Computed values

* K3CeY2Se6 (No. 12): r2SCAN+rVV10 magnetic moment 0.08 Bohr magnetons per atom